HSE06 predicts that a sulfur–gallium defect pair (S_Ge–Ga_Ge) in Ge-I (spin magnetic moments of 1 and 0 μB in charge states 0 and -1, respectively) (remark: it has rearranged away from the named sites; one vibration describes it poorly; such values missed their lab check) has a Huang Rhys factor (charge 0, from the geometry of charge -1) of 55, an effective phonon energy (charge 0, along the 0/-1 configuration coordinate) of 11 meV, a Huang Rhys factor (charge -1, from the geometry of charge 0) of 17 and an effective phonon energy (charge -1, along the 0/-1 configuration coordinate) of 13 meV.